{"formula": "aqueous cleavage of the Sn-O bond of Sn(OH)3-OGa(OH)2(H2O) (a cluster model of an oxide of In, Ga, Zn or Sn, such as IGZO or ITO) by oxalic acid", "case": "1 M etchant, 3 more waters treated explicitly, bond from the metal to the incoming group forms first", "xc": "ωB97M-V/C-PCM//B3LYP-D4", "remark": "this method missed its lab check; rough, as its top isn't a saddle; the metal has fewer neighbors than in many solids, so may react far more easily than its film; the metal may hold too few waters; ωB97M-V's barriers on metals are below measured ones; forms with a further bridge, which can be much lower, were left out", "per-bond log10 TST rate (rate in s⁻¹) for 1 M etchant at T = 25 °C": 2.2}
{"formula": "breaking of the Si-C bond in a cluster model of SiC or SiCO, SiF3-CH2CH2SiH3, through acid hydrolysis with H3O⁺ in water", "case": "3 added explicit waters, c(etchant) = 1 mol/L, along the associative path", "xc": "LC-ωPBE-D3(BJ)/SMD//B3LYP-D4", "remark": "this method missed its lab check; the change with temperature is unreliable; probably too high, as the hydronium must stay beside the bond", "per-bond log10 TST rate (rate in s⁻¹) for 1 M etchant at T = 80 °C": -15.4, "per-bond log10 TST rate (rate in s⁻¹) for 1 M etchant at T = 160 °C": -12.2}
{"formula": "nucleophilic cleavage of the Si–Cl bond in Si(SiH3)3–Cl (a cluster model for Si following a halogen etch) by the F⁻ anion in aqueous media", "case": "6 added explicit waters, c(etchant) = 1 mol/L, along the associative path", "xc": "LC-ωPBE-D3(BJ)/SMD//B3LYP-D4", "remark": "this method missed its lab check; the change with temperature is unreliable; rough, as its top isn't a saddle", "per-bond log10 TST rate (rate in s⁻¹) for 1 M etchant at T = 80 °C": 7.6}
{"formula": "the aqueous cleavage of the Si-N bond of Si(NHSiH3)2F-NHSiH3 (a cluster model of silicon nitride) by H3PO4 with H3O⁺", "case": "3 further explicit waters, etchant at 1 mol/L, its parts already together, associative path", "xc": "ωB97M-V/C-PCM//B3LYP-D4", "remark": "this method missed its lab check; the change with temperature is unreliable; ωB97M-V's Si-N barriers are far below those from measured etch rates", "log10(k_Eyring/s⁻¹) per bond at 80 °C with 1 mol/L pre-associated etchant": 5.5, "log10(k_Eyring/s⁻¹) per bond at 160 °C with 1 mol/L pre-associated etchant": 5.1}
{"formula": "wet-etch step in which aqueous F⁻ breaks the Ge-Si bond of the SiGe cluster model GeH2(SiH3)-SiH3", "case": "6 extra explicit H2O, [etchant] = 1 M, direct route, no adduct", "xc": "r2SCAN-D4/SMD//B3LYP-D4", "remark": "this method missed its lab check; the change with temperature is unreliable; rough, as its top isn't a saddle; ωB97M-V's barriers for Ge and SiGe are far above those from measured etch rates", "per-bond log10 TST rate (rate in s⁻¹) for 1 M etchant at T = 80 °C": -13.5}
{"formula": "the aqueous cleavage of the Zr-O bond of ZrF3-OSi(OH)3 (a cluster model of a silicate of Zr) by F⁻", "case": "3 further explicit waters, etchant at 1 mol/L, a path on which the metal first binds the new group", "xc": "ωB97M-V/C-PCM//B3LYP-D4", "remark": "this method missed its lab check; the change with temperature is unreliable; rough, as its top isn't a saddle; the metal has fewer neighbors than in many solids, so may react far more easily than its film; the metal may hold too few waters; ωB97M-V's barriers on metals are below measured ones; forms with a further bridge, which can be much lower, were left out", "per-bond log10 TST rate (rate in s⁻¹) for 1 M etchant at T = 80 °C": 2.1}
{"formula": "H3PO4-facilitated water attack on cluster-modeled SiO2 (Si(OSiH3)2Cl-OSiH3) with Si-O bond rupture in an aqueous medium", "case": "3 added explicit waters, c(etchant) = 1 mol/L, along the associative path", "xc": "LC-ωPBE-D3(BJ)/SMD//B3LYP-D4", "remark": "this method missed its lab check; the change with temperature is unreliable; a structure keeps a stray imaginary mode", "per-bond log10 TST rate (rate in s⁻¹) for 1 M etchant at T = 80 °C": 1.4, "per-bond log10 TST rate (rate in s⁻¹) for 1 M etchant at T = 160 °C": 1.4}
{"formula": "wet-chemical Si-H bond oxidation by aqueous H2O2 in a SiH(SiH3)2-H cluster representing silicon", "case": "1 explicit waters beyond the reactants, c(etchant) = 1 mol/L, multistep oxidation", "xc": "DLPNO-CCSD(T)/CBS//B3LYP-D4 plus ωB97M-V/SMD solvation", "remark": "this method missed its lab check; the change with temperature is unreliable", "per-bond log10 TST rate (rate in s⁻¹) for 1 M etchant at T = 80 °C": -12.3}
{"formula": "aqueous H2O2 oxidation of Si–H in Si(SiH3)2(OH)-H with F⁻ present, a cluster model of Si", "case": "multi-step oxidation pathway, 3 extra explicit waters, 1 mol L⁻¹ pre-associated etchant", "xc": "PBE0-D3(BJ)/SMD//B3LYP-D4", "remark": "this method missed its lab check; the change with temperature is unreliable", "log10(k_Eyring/s⁻¹) per bond at 80 °C with 1 mol/L pre-associated etchant": -0.3}
{"formula": "Ge-O bond breaking in the cluster Ge(GeH3)3-OGeH3, modelling the native oxide of germanium, by H3PO4 in aqueous solution", "case": "3 added explicit waters, c(etchant) = 1 mol/L, along the associative path", "xc": "PBE0-D3(BJ)/SMD//B3LYP-D4", "remark": "this method missed its lab check; the change with temperature is unreliable", "per-bond log10 TST rate (rate in s⁻¹) for 1 M etchant at T = 80 °C": 2.5, "per-bond log10 TST rate (rate in s⁻¹) for 1 M etchant at T = 160 °C": 2.6}
{"formula": "aqueous Si(OH)3-F + OH⁻ reaction (Si-F bond broken)", "case": "associative path, 1 extra explicit water, 1 M etchant", "xc": "r2SCAN-D4/SMD//B3LYP-D4", "remark": "this method missed its lab check; the change with temperature is unreliable; with so few waters the barrier may be far off", "per-bond log10 TST rate (rate in s⁻¹) for 1 M etchant at T = 80 °C": 6.2}
{"formula": "water attack on cluster-modeled ZnS (Zn(OH)(H2O)2-SH) with Zn-S bond rupture in aqueous solution", "case": "pure-water hydrolysis, 3 explicit water molecules added", "xc": "LC-ωPBE-D3(BJ)/SMD//B3LYP-D4", "remark": "this method missed its lab check; the change with temperature is unreliable; the metal has fewer neighbors than in many solids, so may react far more easily than its film; the metal may hold too few waters; ωB97M-V's barriers on metals are below measured ones", "log10 k (Eyring, per bond, k in s⁻¹, 80 °C, pure water)": 2.4, "log10 k (Eyring, per bond, k in s⁻¹, 160 °C, pure water)": 2.5}
{"formula": "the aqueous cleavage of the Si-Ge bond of Si(OH)3-GeH3 (a cluster model of SiGe) by NH2O⁻", "case": "3 further explicit waters, etchant at 1 mol/L, associative path", "xc": "PBE0-D3(BJ)/SMD//B3LYP-D4", "remark": "this method missed its lab check; the change with temperature is unreliable; ωB97M-V's barriers for Ge and SiGe are far above those from measured etch rates", "per-bond log10 TST rate (rate in s⁻¹) for 1 M etchant at T = 80 °C": 5.7}